crystal; system; method; remark; coating-induced spin moment change of the ferromagnetic slab [μB per molecule]
bare Ni(111); ordered monolayer of the phosphonic acid C8H19O3P (R-PO(OH)2 → RPO3* + H2, R = octyl), 3.85 molecules per nm², 1 per cell; optB88-vdW on rev-vdW-DF2 geometries; "not checked against measurements; uncertain by about 0.2 μB"; 0.6
(0001) face of bare cobalt; ordered monolayer of the carboxylic acid C12H24O3 (R-COOH → RCOO* + ½ H2, R = 11-hydroxyundecyl), coverage 4.76 molecules nm⁻², 1 per surface cell; r²SCAN+rVV10 on rev-vdW-DF2 geometries; "not checked against measurements; uncertain by about 0.2 μB"; 0.2